crystal & functional & shortest interatomic distance across the interface [Å] & interfacial dipole energy [eV] \\
\hline
WC(101̄0)/SrBiO₃(010) interface & r2SCAN+rVV10 & 1.33 & 1.12 \\